Computed values

According to HSE06, a substitutional Sr impurity at the La site (Sr_La) (site 1 of 2) in La₆NO₅ in C2/m (on 1 of 18 sublattice sites) has an average DOS within approximately ±0.4 eV of the Fermi level of 0.310 states/eV per atom.

At the TM level, a (010)-oriented Rh2O3(II)-type gallium sesquioxide surface (7.5 Å thick film) shows a VBM depth below vacuum of 6.59 eV.

At the HSE06 level, a (101)-oriented Zr₅Ga₃ surface in I4/mcm (9.5 Å thick film) shows an electron work function of 3.66 eV.

At the AK13 level, In₃AlP₃As in Pmm2 shows a theoretical widest gap in the density of states around E_F of 1.817 eV and a theoretical energy separation between the highest filled and lowest empty states of 1.817 eV.

At the HSE06 level, a substitutional N impurity at the C site (N_C) in Y₃AlC in Pm-3m (on 1 of 8 sublattice sites) shows a theoretical energy separation between the highest filled and lowest empty states of 0.000 eV.

According to SG4, the (010) surface of NbVMo3 in Cmcm (15.6 Å film) has an average DOS within approximately ±0.2 eV of the Fermi level of 0.824 states/eV per atom.

According to r2SCAN, a (101)-oriented film of PtTe (thickness ≈ 14 Å, O substituted for the outermost Te) has a CBM depth below vacuum of 5.33 eV.

According to TM, a neutral vacant Sn site (Va_Sn) in SnSi₆ in C2/m (42-atom supercell, Sn-rich conditions) (remark: doubtful: it includes the strain energy of another functional's geometry) has a formation enthalpy of 1.94 eV.

According to BEEF-vdW, a neutral Ni-on-Fe antisite in FeCo2PdNi4 in P-4m2 (32-atom cell) has an average DOS within approximately ±0.4 eV of the Fermi level of 1.170 states/eV per atom, a spin polarization near the Fermi level of -68.60 %, a net μ_spin per cell of 33.68 Bohr magnetons and a largest single-site spin moment (m_max) of 2.726 Bohr magnetons.

At the r2SCAN level, a substitutional P impurity at the Te site (P_Te) in Sc₆OsTe₂ in P-62m (on 1 of 6 sublattice sites) shows a unit-cell edge length a of 7.616 Å, a c-axis lattice parameter of 3.913 Å, a mean distance between the dopant and its 9 nearest neighbours of 2.871 Å and a relative change in volume per atom of -1.702 %.

At the rev-vdW-DF2 level, Ba₆PtS₅ in C2/m (remark: doubtful: it includes the strain energy of another functional's geometry) shows an enthalpy of formation of -2.02 eV atom⁻¹.

At the r2SCAN level, Mg₃Ti₅BiO₁₅ in P1 (mid pair) (remark: doubtful: the cell, or its vacuum, may be too small for this result) shows a pair binding energy (negative = bound) of -0.343 eV.

At the HSE06 level, a (100)-oriented SrAuP surface in I-4m2 (6.4 Å thick film) shows an average DOS within approximately ±0.2 eV of the Fermi level of 0.441 states/eV per atom.

At the r2SCAN level, a substitutional Zr impurity at the Ta site (Zr_Ta) in TaNb₂Ru₅ in Pbam (on 1 of 4 sublattice sites) shows a ΔE_sub of 0.24 eV.

At the rSCAN level, NaMnCl3 in R-3 shows a theoretical widest gap in the density of states around E_F of 3.297 eV and a theoretical energy separation between the highest filled and lowest empty states of 3.297 eV.

According to HSE06, Zr2TiC2 in C2/m has an average DOS within approximately ±0.4 eV of the Fermi level of 0.310 states/eV per atom.

According to rSCAN, the (010) surface of Li2S in Pnma (5.6 Å film) has a VBM depth below vacuum of 5.50 eV.

At the rVV10 level, potassium vanadium antimonide in P6/mmm shows an average DOS within approximately ±0.4 eV of the Fermi level of 0.622 states/eV per atom.

At the r2SCAN level, a (100)-oriented WRh₂Co surface in Ama2 (8.5 Å thick film) shows a magnetization M of 0.30 μ_B/atom.

According to HSE06, the (11-20) surface of NaSe in P63/mmc (4.7 Å film) has an average nearest-neighbor distance of 2.626 Å, a film thickness (nucleus to nucleus) of 2.352 Å and a min. internuclear distance of 2.418 Å.

According to r2SCAN+SOC, a substitutional Ge impurity at the Au site (Ge_Au) in CuAuO₂ in I4₁22 (on 1 of 8 sublattice sites) has an average DOS within approximately ±0.4 eV of the Fermi level of 0.451 states/eV per atom.

At the HSE06 level, Nb substituting for Mo in La2MoO6 in P21/c (1 in 4) shows a ΔE_sub of -0.30 eV.

At the HSE06 level, S substituting for O (site 2 of 4) in Ba4Ti3O10 in Fmm2 (1 in 20) shows a theoretical widest gap in the density of states around E_F of 3.266 eV and a theoretical energy separation between the highest filled and lowest empty states of 3.266 eV.

At the r2SCAN level, a substitutional Cu impurity at the Co site (Cu_Co) in MnCo₂Al in Fm-3m (12.5% Cu-doped) shows an average DOS within approximately ±0.4 eV of the Fermi level of 0.525 states/eV per atom, a spin polarization near the Fermi level of 23.00 %, a net μ_spin per cell of 18.25 Bohr magnetons and a largest single-site spin moment (m_max) of 3.108 Bohr magnetons.